At the PBEsol on rescaled r²SCAN geometries level, the In-Rh complex formed by replacing two Cu atoms with one In and one Rh in Cu [Fm-3m, #225] (108-atom host supercell) (remark: not checked against measurements; only an order of magnitude, with no vibrational entropy) shows a log₁₀ K_eq for the pairing reaction X + Y ⇌ XY at 100 °C (dilute limit, concentrations normalized per host atom) of 2.9 and a log₁₀ K_eq for the pairing reaction X + Y ⇌ XY at 400 °C (dilute limit, concentrations normalized per host atom) of 2.2. At the DFT-r2SCAN level, the interstitial-interstitial H–N complex in Al [Fm-3m, #225] (108-atom host supercell) (remark: not checked against measurements; only an order of magnitude, with no vibrational entropy) shows a log₁₀ K_eq for the pairing reaction X + Y ⇌ XY at 100 °C (dilute limit, concentrations normalized per host atom) of 3.0 and a log₁₀ K_eq for the pairing reaction X + Y ⇌ XY at 400 °C (dilute limit, concentrations normalized per host atom) of 2.1. At the RPBE on rescaled r²SCAN geometries level, the substitutional-interstitial Ti-C pair (Ti on the Ir site) in Ir [Fm-3m, #225] (108-atom host supercell) (remark: not checked against measurements; the interaction reaches far, so further shells and periodic images may matter; only an order of magnitude, with no vibrational entropy) shows a log₁₀ K_eq for the pairing reaction X + Y ⇌ XY at 100 °C (dilute limit, concentrations normalized per host atom) of 4.5 and a log₁₀ K_eq for the pairing reaction X + Y ⇌ XY at 400 °C (dilute limit, concentrations normalized per host atom) of 3.0. According to RPBE on rescaled r²SCAN geometries, the interstitial-interstitial F–O complex in CuAl2 intermetallic [I4/mcm, #140] (θ-phase supercell with 96 lattice sites) (remark: not checked against measurements; only an order of magnitude, with no vibrational entropy) has a log₁₀ K_eq for the pairing reaction X + Y ⇌ XY at 100 °C (dilute limit, concentrations normalized per host atom) of 4.5 and a log₁₀ K_eq for the pairing reaction X + Y ⇌ XY at 400 °C (dilute limit, concentrations normalized per host atom) of 2.8.